CdClI (P21/m) by r2SCAN+rVV10 → volume per atom 31.5 Å³ per atom
Cd3SbBr3 (No. 221), under biaxial strain of -2.4% in the (111) plane by r2SCAN → volume per atom 27.9 Å³ per atom
MnOsSi2 (No. 4), at 6 GPa by PBEsol → maximum distance from Os to its first-shell neighbors 2.841 Å, relative volume change -2.319 %
SrSnS3 (Cmcm) by PBEsol → Voigt–Reuss–Hill shear modulus 29.36 GPa, Hill-averaged Young's modulus 76.05 GPa, ν_VRH 0.295, polycrystalline longitudinal elastic wave velocity vl 4.751 km/s, transverse sound velocity vt of the polycrystalline aggregate 2.561 km/s
Ga2Al2NAs3 (P-4m2) by TM → formation energy per atom -0.22 eV atom⁻¹
TaS2 (R-3m), at 1 GPa by r2SCAN+D3(BJ) → relative volume change -2.198 %
ordered CGe0.5Si0.5 (No. 160), under biaxial strain of -1% in the (0001) plane by GFN1-xTB (tight binding) → average DOS within approximately ±0.2 eV of the Fermi level 0.282 states/eV per atom
Nb2Mo2Cr6CoNi (No. 10) by MACE-MPA-0 (machine-learned potential) (remark: without LO-TO splitting) → ω_max(Γ) 254 cm^-1
La6In2GaGe (No. 22) by r2SCAN+SOC → volume per atom 30.2 Å³ per atom
Al5NAs2Sb2 (No. 8) by PBEsol → R at 589 nm 33.26 %, refractive index n (λ = 589 nm) 3.676, optical constant k at λ = 589 nm 0.410, refractive index n (λ = 193 nm) 1.129, optical constant k at λ = 193 nm 2.410
Mg2Zn3Se2O3 (P1) by CAM-B3LYP → calculated min. direct gap 4.969 eV
Sc2HfPd (No. 123) by vdW-DF-cx → elastic modulus C13 76.66 GPa, elastic modulus C33 123.0 GPa, elastic modulus C44 62.65 GPa, ν_VRH 0.292, polycrystalline longitudinal elastic wave velocity vl 4.548 km/s, transverse sound velocity vt of the polycrystalline aggregate 2.467 km/s
Ag3AsS4 (silver tetrathioarsenate) (No. 31), applied [100]–[010] shear of +4.5% by r2SCAN → directionally averaged hole effective mass (harmonic mean) 0.670 m0, ΔE vs. the undeformed cell 1.650 meV/atom, shearing stress (τ) 0.519 GPa
HfPtO4 (No. 65), initial space group P2/m by MS-PBEl (remark: doubtful: it includes the strain energy of another functional's geometry) → formation energy per atom -1.90 eV atom⁻¹
Ce3Pt4Ge2Si2 (No. 71) by PET-OMat-S (machine-learned potential) → Voigt–Reuss–Hill shear modulus 37.85 GPa, Hill-averaged Young's modulus 102.2 GPa, ν_VRH 0.349, polycrystalline longitudinal elastic wave velocity vl 3.914 km/s, transverse sound velocity vt of the polycrystalline aggregate 1.883 km/s, Debye temperature from elastic wave velocities 232.8 K
Ga4Al3P6As (No. 160) by HSE06 → calculated band gap 2.07 eV